Calculated properties

With HISS, we obtain for near-interfacial V_O in model 2 of an amorphous SiO2/InGaZnO4 bilayer, both layers amorphous (2-coordinated site (all Si) in amorphous SiO2, 4.4 Å away from interface 1) (remark: one site in one model; a metastable level in HSE06; a nearby site is lower; a lower state of another sort isn't counted; not converged with the cell's size; the same calculation in HSE06 missed its lab check) a +2/+1 CTL referenced to the VBM of amorphous InGaZnO4 of 2.85 eV.

With r2SCAN, we obtain for Cu substituting for Si at the Σ19 (331)[1-10] symmetric tilt grain boundary in diamond-cubic Si (most stable site, charge 0, one solute atom per 0.97 nm²) a shortest Cu-Si distance from the solute of 2.28 Å, a Cu solute charge from Bader analysis of -0.36 e, a μ_Hirshfeld(Cu solute) of 0.10 μ_B and a copper solute atomic volume from Voronoi analysis of 19.2 Å^3.